Computed values

Calculations on a Ga-for-Sn substitution in ordered Sn$_{0.125}$Ge$_{0.25}$Si$_{0.625}$ (Amm2, orthorhombic) (sublattice concentration 1/4) with r²SCAN+SOC (remark: doubtful: it includes the strain energy of another functional's geometry) yield a substitution energy of -0.24 eV.
With GGA-PBEsol, we obtain for a neutral Sb-on-Sn antisite in barium gold tin antimonide BaAu$_{2}$SnSb (I$\bar{4}$m2, tetragonal) (25-atom supercell) a density of states within about 0.4 eV of the Fermi level of 0.400 states/eV per atom.
Calculations on a (110) slab of Y$_{2}$PdAg intermetallic (P4/mmm, tetragonal) (19.8 Å slab) with GGA-PBEsol yield a work function of 3.28 eV.
With r²SCAN, we obtain for ordered PdSe$_{0.25}$S$_{0.75}$ (P$\bar{1}$, triclinic) an energy of mixing from PdSe and PdS in the P42/m structure of 3.797 meV/atom.
Calculations on a (001) slab of sodium mercury fluoride Na$_{2}$HgF$_{4}$ (C2/m, monoclinic) (15.3 Å slab) with GGA-PBEsol yield an electron affinity of 4.06 eV.
Calculations on a Bi-for-Te substitution (site 3 of 5) in ordered Pb$_{2}$SnS$_{0.5}$Te$_{2.5}$ (P3m1, trigonal) (sublattice concentration 1/20) with r²SCAN+SOC (remark: doubtful: it includes the strain energy of another functional's geometry) yield a substitution energy of 1.36 eV.
With HISS+SOC, we obtain for the (11-20) surface of BaTlAs (P3m1) (11.5 Å film) a calculated band gap of 0.95 eV.
With SOGGA, we obtain for a P-for-N substitution (next to 2 Hf, 3 Sc and 1 Zr) in ordered ScHf$_{0.75}$Zr$_{0.25}$N$_{2}$ (R$\bar{3}$m, rhombohedral) (sublattice concentration 1/16) a density of states within about 0.4 eV of the Fermi level of 0.236 states/eV per atom.
Calculations on a (11$\bar{2}$0) slab of sodium thallium chromium chloride NaTl$_{2}$CrCl$_{6}$ (P$\bar{3}$m1, trigonal) (13.8 Å slab) with HISS yield a magnetic moment of 0.30 μB per atom.
With SevenNet-0 (machine-learned potential), we obtain for Ru$_{2}$NiCuAl$_{4}$ intermetallic (I4mm, tetragonal) a lowest optical phonon at the zone centre (negative if imaginary) of 97.66 cm⁻¹.
Calculations on a Zn-for-Mg substitution (5-fold site) in magnesium silicide Mg$_{5}$Si$_{3}$ (I4/mcm, tetragonal) (sublattice concentration 1/40) with HSE (remark: doubtful: the cell isn't fully relaxed) yield a substitution energy of 0.61 eV.
Calculations on a Sn-for-Sb substitution (site 3 of 4) in ordered In$_{0.75}$Al$_{0.25}$As$_{0.5}$Sb$_{0.5}$ (Cm, monoclinic) (sublattice concentration 1/8) with GGA-PBEsol (remark: doubtful: it includes the strain energy of another functional's geometry) yield a substitution energy of 0.79 eV.
With GGA-PBEsol, we obtain for SrPo (Fm-3m) a longitudinal speed of sound in a polycrystal of 2.997 km/s, a transverse speed of sound in a polycrystal of 1.727 km/s and an elastic Debye temperature of 168.9 K.
Calculations on a (11$\bar{2}$0) slab of strontium ruthenium iron oxide SrRuFeO$_{6}$ (P312, trigonal) (10.1 Å slab) with PBEsol+DMFT yield a largest lasting moment of a d shell in the paramagnet of 3.649 μB and a largest instantaneous moment of a d shell of 3.789 μB.
With HSE, we obtain for Cd$_{4}$Mg$_{3}$S$_{4}$Se$_{3}$ (P1, triclinic) a calculated widest gap near the Fermi level of 2.508 eV and a calculated gap between filled and empty levels of 2.508 eV.
Calculations on a (100) slab of Ru$_{2}$CuAl$_{6}$ intermetallic (C2/m, monoclinic) (12.5 Å slab) with GGA-PBEsol yield a density of states within about 0.2 eV of the Fermi level of 0.374 states/eV per atom.